O$_{15}$PdTe$_{7}$ in P1, triclinic was studied in HSE06+D3, where its ΔH$_{f}$ equals -0.90 eV atom⁻¹.
Within r²SCAN+rVV10, SeTe$_{2}$V$_{3}$ in P6$_{3}$/mmc, hexagonal is found to have a crystallographic density D$_{x}$ of 6.37 g/cc, a decomposition energy (negative if stable) of 35 meV per atom and an E$_{coh}$ of 4.49 eV atom⁻¹.
Within r²SCAN, a (010)-oriented surface of Al$_{2}$Au$_{3}$Ga$_{4}$ in Immm, orthorhombic is found to have an E$_{surf}$ of 0.91 J m⁻².
Mn$_{3}$Se$_{5}$Si in C222, orthorhombic was studied in r²SCAN+rVV10, where its magnetic moment equals 0.00 μB per atom.
BiO$_{5}$Ru in P2$_{1}$, monoclinic was studied in r²SCAN+rVV10, where its crystallographic density D$_{x}$ equals 7.20 g/cc, its decomposition energy (negative if stable) equals 127 meV per atom and its E$_{coh}$ equals 4.31 eV atom⁻¹.
Cu$_{2}$Pd$_{5}$V in P4/mmm, tetragonal (double counting: fixed, bands: pbesol, kelvin: 600) was studied in PBEsol+DMFT at 600 K with a fixed double counting, where its relative DMFT spectral weight of the magnetic ions at the poorer gap edge (taken as 0 for no gap or a gap set by a wide band) equals 0.00 %.
Within r²SCAN, Au$_{3}$Bi$_{2}$Cs$_{3}$ in Cmce, orthorhombic is found to have a volume per atom of 41.6 Å3/atom.
Within r²SCAN, O$_{5}$V$_{4}$ in I4/m, tetragonal is found to have a calculated band-gap energy of 0.33 eV.
Co$_{2}$La$_{2}$S$_{5}$ in R$\bar{3}$m, rhombohedral was studied in r²SCAN+rVV10, where its calculated minimum direct energy gap equals 1.17 eV.
Within r²SCAN, AuO2 in P21/c is found to have a ΔH$_{f}$ of 0.13 eV atom⁻¹.
Within r²SCAN+rVV10, B4AsP3 in P-43m is found to have a calculated band-gap energy of 1.34 eV.
Within r²SCAN+rVV10, Cu$_{3}$S$_{4}$Sn in Pmm2, orthorhombic is found to have a magnetic moment of 0.00 μB per atom.